ScNiPdIn (F-43m) was studied in RPA@r2SCAN, where its enthalpy of formation equals -0.7 eV per atom. TiTa2Si2C5 (No. 156) was studied in r2SCAN meta-GGA, where its enthalpy of formation equals -0.2 eV per atom. Within HSE06 hybrid DFT, TiZr3S5Se3 (No. 156) (remark: doubtful: it includes the strain energy of another functional's geometry) is found to have an enthalpy of formation of -1.6 eV per atom. NiPdGaAl (F-43m) was studied in RPA@r2SCAN, where its enthalpy of formation equals -0.6 eV per atom. Within r2SCAN meta-GGA, ScAg4Al (No. 216) is found to have an enthalpy of formation of -0.1 eV per atom. Within HSE06 hybrid DFT, SnCuGe (No. 216) (remark: doubtful: it includes the strain energy of another functional's geometry) is found to have an enthalpy of formation of 0.2 eV per atom. In3GaSbPAs2 (No. 8) was studied in r2SCAN meta-GGA, where its enthalpy of formation equals -0.3 eV per atom. Pd2PtAg (P4/mmm) was studied in SevenNet-0 (machine-learned potential), where its enthalpy of formation equals 0.0 eV per atom. Within SevenNet-l3i5 (machine-learned potential), Sr4Sb2O (No. 107) is found to have an enthalpy of formation of -1.6 eV per atom. Zn2Al (No. 164) was studied in GGA-PBEsol, where its enthalpy of formation equals 0.0 eV per atom. Mn4Pd3Cu (No. 123) was studied in r2SCAN meta-GGA (remark: not the ground state), where its enthalpy of formation equals -0.4 eV per atom. Within LAK, Ba3GaO5 (I4/mcm) (remark: doubtful: it includes the strain energy of another functional's geometry) is found to have an enthalpy of formation of -2.6 eV per atom.